Calculated properties

Q: What does DFT (r2SCAN) give for the MgCd4Se2Te3(010) surface [Cm, No. 8] (6.7 Å slab)?
A: The ionization potential is 5.74 eV.

Task: estimate the mBEEF result for Nb2Ru7Al5 [P2/m, No. 10] (remark: doubtful: the average over energy may be far from the value at the Fermi level itself, and can even change the other way).
Answer: density of states within about 0.4 eV of the Fermi level 0.452 states/eV per atom

Task: estimate the r2SCAN+rVV10 result for the neutral Mn self-interstitial in ilmenite-type CoMnO3 (40-site supercell).
Answer: net spin moment of the cell 5 μB and largest spin moment on one atom 3.476 μB

Q: What does DFT (r2SCAN) give for Ge at the Al position in ThNiAl [P31m, No. 157] (1 out of 9)?
A: The substitution energy is -0.20 eV.

Task: estimate the hybrid DFT (HSE06) result for the CaMgLa2(110) surface [P4/mmm, No. 123] (11.3 Å slab) (remark: doubtful: it includes the strain energy of another functional's geometry).
Answer: surface energy 0.70 J/m²

Task: estimate the PET-OMat-S (machine-learned potential) result for Sn2Ge6S4TeSe3 [Cm, No. 8].
Answer: shear modulus (Hill average) 18.30 GPa, Young's modulus (Hill average) 46.25 GPa, highest zone-centre vibration of the computed cell 257.8 cm⁻¹, energy of mixing from SnGe3S2Se2 and SnGe3S2Te2 in the R3m structure 2.707 meV/atom, Poisson's ratio (Hill average) 0.264 and longitudinal speed of sound in a polycrystal 3.383 km/s

Task: estimate the DFT (PBEsol) result for the TiW2Mn(100) surface [P4/nmm, No. 129] (4.3 Å slab) (remark: doubtful).
Answer: density of states within about 0.2 eV of the Fermi level 1.250 states/eV per atom

Task: estimate the PET-OMat-S (machine-learned potential) result for a neutral Si monovacancy (site 1 of 3) in Sr2Pt3PdSi4 [P-4m2, No. 115] (30-atom host supercell, chemical potentials taken from the elemental phases).
Answer: defect formation energy 1.16 eV

Task: estimate the DFT (r2SCAN) result for Sn at the Au position in L12 Au3Cu (1 out of 24).
Answer: lattice constant a 4.023 Å, mean distance from the doped site to its 12 nearest neighbours 2.874 Å and change in volume per atom 0.869 %

Q: What does DFT (PBEsol) give for Te at the I position (site 2 of 2) in Na5BrI4 [I4/mmm, No. 139] (1 out of 12)?
A: The net spin moment of the cell is 1 μB and the largest spin moment on one atom is 0.560 μB.

Q: What does DFT (r2SCAN) give for Ir4Pd5 [I4/mmm, No. 139]?
A: The calculated band gap is 0.00 eV.

In experiments on CoO (phase not stated), the density is 6.45 g/cm³ (cubic).
Task: estimate the DFT (PBEsol) result for CoO [P63mc, No. 186] (remark: not the ground state).
Answer: lattice constant a 2.697 Å, lattice constant c 5.855 Å, density 6.749 g/cm³, mean distance to the nearest neighbour 1.857 Å and shortest distance between two atoms 1.857 Å